We ran optB88-vdW on Mg₃ZnO₄ (R3̄m) and found that its calculated band gap is 3.31 eV.
When SnPbGeSi (Pmm2) (biaxially strained by +3% in the (001) plane) is calculated with SCAN, the calculated band gap is 0.00 eV.